Calculated properties

According to PET-MAD-S 1.6 (machine-learned potential), Ga_Al in LaYPd4Al2 in P-6m2, hexagonal (1 in every 8 substituted) has a substitution energy of 0.09 eV.